DFT results

Calculations on gaseous GaMe2(NSi2H6) (name: (disilylamido)dimethylgallium) with PBE0-D3(BJ)//ωB97X-D3(BJ) (remark: not checked against measurements) yield an adiabatic ionization energy of 8.36 eV, an EA (adiabatic) of 0.36 eV and an E(neutral) − E(anion) at the anion's equilibrium geometry of 1.41 eV. With r2SCAN+rVV10, we obtain for (Zn, Ti)-codoped w-AlN with Zn on 8.33% and Ti on 8.33% of cation sites ((0001) thin film under -2% biaxial strain, one quasirandom Al40Zn4Ti4N48 supercell, monodomain state) (remark: not checked against measurements) an elastic constant C11 of 405 GPa, an elastic constant C12 of 171 GPa, an elastic constant C13 of 121 GPa, an elastic constant C33 of 388 GPa and an elastic constant C44 of 100 GPa. Calculations on the reaction Ti(C6H6)* → Ti(cyclo[CCHCHCHCHCH])* + H* on Al-terminated Al3Ti(110) with RPBE//rev-vdW-DF2 yield an activation energy (E_a) relative to the adsorbed reactant state of 1.91 eV. Calculations on pyrite platinum diphosphide with rev-vdW-DF2 (remark: not checked against measurements) yield a heat of formation at 298 K from solid platinum and black phosphorus, with harmonic phonons of -0.712 eV atom⁻¹. Calculations on gaseous Pd(OH)2 (name: dihydroxopalladium) with ωB97M-V//ωB97X-D3(BJ) yield a change in anion energy upon geometry optimization from the neutral structure of -0.18 eV. Calculations on (Li, P)-codoped w-GaN with Li on 8.33% and P on 8.33% of cation sites (zero external stress, random alloy modelled by one Ga40Li4P4N48 SQS, no domain walls) with DFT-LDA (remark: not checked against measurements) yield a piezoelectric stress coefficient e31 of -0.47 C m⁻², a piezoelectric stress coefficient e15 of -0.28 C m⁻² and a clamped-film piezoelectric coefficient e31,f of -0.62 C m⁻². With r2SCAN+rVV10, we obtain for the reaction HfCl4 → HfCl3* + Cl* at a full inhibitor layer of 1,3-dimethylimidazol-2-ylidene (bound by IMe → C5H7N2* + ½ H2; 3.4 per nm²), less one molecule per cell, on clean (110) surface of tungsten (in-plane cell area 1.48 nm²) a Bader charge on the reacting W atom in the transition state of -0.08 e, a Bader charge on the reacting Hf atom in the transition state of 1.88 e and a Bader charge on the reacting Cl atom in the transition state of -0.64 e. Calculations on the band of the O-H stretch of OH bonded to Hf (3 modes per cell) on hydroxylated m-HfO2(-111) with 2.3 terminal OH, 2.3 bridging OH and 2.3 adsorbed H2O per nm² (1.3 nm² per periodic cell) with rev-vdW-DF2 (remark: not checked against measurements) yield an out-of-plane IR intensity per cell of 18 km/mol. Calculations on the pre-reaction complex of the gas-phase silylation IrCl3 + Si2H6 → Ir(SiH3)Cl2 + SiH3Cl (2S+1 = 3) with ωB97X-D3(BJ) yield an integrated spin density on the atoms of reactant 1 of 1.63. Calculations on a (100) superlattice of rutile TiO2 and SnO2 (3 and 1 cation planes in turn, stress-free) with DFT-LDA (remark: not checked against measurements) yield an excess energy over the rutile end members, 0.75 TiO2 + 0.25 SnO2 of 52.9 meV per formula unit. Calculations on one HF molecule in Si22C22O33H66 supercell representing low-k OSG (SiCOH) with one terminal methyl per Si (most stable site in a single supercell, center 2 Å from the nearest unperturbed host atom, shortest guest–host distance d(H–O) = 1.60 Å) with r2SCAN+rVV10 (remark: not checked against measurements; the glass is a bond-switching model) yield an incorporation energy E_inc (free-gas reference, negative means bound) of -0.57 eV and a zero-point correction to the dissolution energy of 0.08 eV. Calculations on Co(acac)2 adsorbed on Si-terminated CoSi2(111) (acac: acetylacetonate) with rev-vdW-DF2 (remark: this method missed its lab check on binding energies) yield a harmonic-oscillator adsorption free energy at 10 Pa, 200 °C of -0.33 eV, a harmonic-oscillator adsorption free energy at 10 Pa, 300 °C of 0.02 eV and a harmonic-oscillator adsorption free energy at 10 Pa, 400 °C of 0.36 eV. Calculations on the dissociative attachment process e + SnCl2(NH2)2 → Cl⁻ + SnCl(NH2)2 in the gas phase with PBE0-D3(BJ)//ωB97X-D3(BJ) (remark: not checked against measurements) yield a thermochemical reaction threshold ΔE(0 K) of 0.18 eV. Calculations on Cu at an interstitial site (Cu_{i}) in wurtzite zinc oxide (q = +1, defect density 1×10²⁰ cm⁻³, without phonon-carrier scattering, orientational average) with HSE06 (partly with r2SCAN force constants) + T-matrix and Boltzmann transport (remark: the same calculation in r2SCAN missed its lab check on dopants that give free carriers; the defect's scattering is probably a little low) yield a lattice thermal conductivity at 300 K with defect scattering from force-constant changes only (defect mass neglected) of 36.0 W/(m K). With ωB97M-V//r2SCAN+rVV10, we obtain for the reaction N-H* + Ru(PhEt)(Et-chd) → N-Ru(PhEt)(Et-chd·H)* (Ru(PhEt)(Et-chd) = (1-ethyl-1,4-cyclohexadiene)(ethylbenzene)ruthenium) on AlN(0001) with a mixed 3:1 NH2:NH3 termination, one group on every top Al atom (in-plane cell area 1.00 nm²) (remark: not checked against measurements; includes a surface proton's move; the polar slab has an unscreened field) a ΔE, separated reactants → adsorbed products of 1.73 eV. With r2SCAN+rVV10, we obtain for tetragonal P42/nmc HfO2 with Ce substituting 12.5% of the cations (ε_xx = ε_yy = 0% referred to the polar phase's (111) plane, this phase's own lowest-energy orientation, one SQS realization, Hf28Ce4O64) (remark: the tetragonal cell is distorted, and is tetragonal only on average) a mean net Bader charge of Ce of 2.41 e, a mean net Bader charge of Hf of 2.73 e and a mean net Bader charge of O of -1.35 e.